Calculated properties

monoclinic LaZrTe<sub>3</sub> (C2/m, No. 12) by r2SCAN+rVV10 => PDOS(E<sub>F</sub>) of lanthanum 5d orbitals per eV per atom of La 0.28, PDOS(E<sub>F</sub>) of lanthanum 4f orbitals per eV per atom of La 0.047, PDOS(E<sub>F</sub>) of zirconium 4d orbitals per eV per atom of Zr 0.69, PDOS(E<sub>F</sub>) of tellurium 5s orbitals per eV per atom of Te 0.002, PDOS(E<sub>F</sub>) of tellurium 5p orbitals per eV per atom of Te 0.068